Calculated properties

| Formula | System | Theory | Remark | Result |
|---|---|---|---|---|
| organosilicate glass (SiCOH) with one methyl group to each Si (modelled as Si22C22O33H66) | reaction Si-CH3 + HF → Si-F + CH4 of one molecule with one Si-CH3 bond, at one 1.86 Å bond picked for a low transition state, with the attacked Si bonded to 2 O and 2 C, and the leaving C to 3 H and 1 Si at angles of 110°, 111° and 112° to the bond | transition-state theory on r²SCAN+rVV10 | not checked against measurements; the glass is a bond-switching model; no tunnelling or back reaction | log₁₀ A (pre-exponential factor A in s⁻¹, with zero-point correction, 25 °C) 13.7; log10 of the reaction rate constant k in s⁻¹ at 400 °C, starting from the molecular precursor state beside the bond -0.2; log₁₀ of the pseudo-first-order rate constant per bond in s⁻¹, in equilibrium with gas at 1 bar and 400 °C -3.4; log₁₀ A (pre-exponential factor A in s⁻¹, with zero-point correction, 400 °C) 12.9; log10 of the reaction rate constant k in s⁻¹ at 900 °C, starting from the molecular precursor state beside the bond 5.1; log₁₀ of the pseudo-first-order rate constant per bond in s⁻¹, in equilibrium with gas at 1 bar and 900 °C 0.6 |
| fluorosilicate glass (SiOF) with 7% F (modelled as Si36F8O68) | reaction Si-F + H2O → Si-OH + HF of one molecule with one Si-F bond, at one 1.58 Å bond picked for a low transition state, with the attacked Si bonded to 1 F and 3 O, and the leaving F to 1 Si | transition-state theory on r²SCAN+rVV10 | not checked against measurements; the glass is a bond-switching model; no tunnelling or back reaction | log₁₀ A (pre-exponential factor A in s⁻¹, with zero-point correction, 900 °C) 13.1 |
| B- and P-doped silica glass with B:P:Si = 3:2:14 (simulated as Si28B6P4O75) | reaction P-O + H2 → P-H + H-O of one molecule with one P-O bond, at one 1.57 Å bond picked as typical, with the attacked P bonded to 4 O, and the leaving O to 1 P and 1 Si at an angle of 128° to the bond | transition-state theory on r²SCAN+rVV10 | not checked against measurements; the glass is a bond-switching model; the highest of 2 saddles; the H passes by way of another atom; a higher saddle may lie on the way; no tunnelling or back reaction | log₁₀ A (pre-exponential factor A in s⁻¹, with zero-point correction, 25 °C) 10.8; log10 of the reaction rate constant k in s⁻¹ at 400 °C, starting from the molecular precursor state beside the bond -6.0; log₁₀ of the pseudo-first-order rate constant per bond in s⁻¹, in equilibrium with gas at 1 bar and 400 °C -10.0; log₁₀ A (pre-exponential factor A in s⁻¹, with zero-point correction, 400 °C) 10.6; log10 of the reaction rate constant k in s⁻¹ at 900 °C, starting from the molecular precursor state beside the bond 0.9; log₁₀ of the pseudo-first-order rate constant per bond in s⁻¹, in equilibrium with gas at 1 bar and 900 °C -3.0 |
| SiO2 with an amorphous structure | reaction Si-O + NH3 → Si-NH2 + H-O of one molecule with one Si-O bond, at one 1.65 Å bond picked for a low transition state and for a low product, with the attacked Si bonded to 4 O, and the leaving O to 2 Si at an angle of 157° to the bond | transition-state theory on r²SCAN+rVV10 | not checked against measurements; a learned potential made the glass; no tunnelling or back reaction | log₁₀ A (pre-exponential factor A in s⁻¹, with zero-point correction, 25 °C) 13.9; log10 of the reaction rate constant k in s⁻¹ at 400 °C, starting from the molecular precursor state beside the bond 9.4; log₁₀ of the pseudo-first-order rate constant per bond in s⁻¹, in equilibrium with gas at 1 bar and 400 °C 2.4; log₁₀ A (pre-exponential factor A in s⁻¹, with zero-point correction, 400 °C) 13.4; log10 of the reaction rate constant k in s⁻¹ at 900 °C, starting from the molecular precursor state beside the bond 11.0; log₁₀ of the pseudo-first-order rate constant per bond in s⁻¹, in equilibrium with gas at 1 bar and 900 °C 3.5 |